Crystal	Symmetry	Case	Theory	Result
tungsten (W)	#229	atomic oxygen adsorbed on the (110) surface, unreconstructed, with the step along [1-11], on the vicinal (5 4 -1) surface with terraces 11.6 Å wide, one O per 8.2 Å of step, with O at the step, bonded to 2 W of the step's edge	GGA-PBEsol	height h above the ideal (unrelaxed) step edge 1.12 Å; lateral distance from the unrelaxed step edge (positive towards the lower terrace) 0.59 Å; minimum O-W distance 1.92 Å
copper (Cu)	#225	atomic iodine adsorbed on the (111) surface, unreconstructed, with the A step (close-packed, with a square microfacet), on the vicinal (557) surface with terraces 12.4 Å wide, one I per 7.6 Å of step, with I at the step, in an hcp hollow, bonded to 2 Cu of the step's edge and 1 Cu of the terrace	GGA-PBEsol	height h above the ideal (unrelaxed) step edge 2.07 Å; lateral distance from the unrelaxed step edge (positive towards the lower terrace) -0.47 Å; minimum I-Cu distance 2.56 Å